{"formula": "wurtzite AlN", "case": "(0001) film at 0% biaxial strain, single domain", "xc": "LDA", "remark": "not checked against measurements", "stiffness coefficient C11 [GPa]": 397, "stiffness coefficient C12 [GPa]": 144, "stiffness coefficient C13 [GPa]": 112, "stiffness coefficient C33 [GPa]": 371, "stiffness coefficient C44 [GPa]": 116}
{"formula": "InGaZnO₄ in a low-density amorphous state at 4.75 g/cm³", "case": "O atom (bonded to 3 In and 1 Ga at 1.87 to 2.25 Å), non-defective cell, melt-quench realization 4", "xc": "r²SCAN with semicore states", "remark": "such values missed their lab check; a learned potential made the glass", "oxygen-17 quadrupolar coupling C_Q [MHz]": 2.35}